First-principles data

The (10-10) surface of Nb2Ni3Si (P63/mmc) (12.5 Å film) was studied in r2SCAN, where its surface energy σ equals 2.61 J m-2.
As substituting for Si (site 5 of 7) in Si11C (Pmm2) (1 in 44) was studied in HSE06, where its calculated E_gap (HOMO-LUMO) equals 0.000 eV.